| crystal | space group | method | bulk modulus B0 [GPa] |
|---|---|---|---|
| Sr6N3I2Cl | P-3m1 | r²SCAN+rVV10 | 51 |
| Hf7ZrO16 | P1 | r2SCAN meta-GGA | 220 |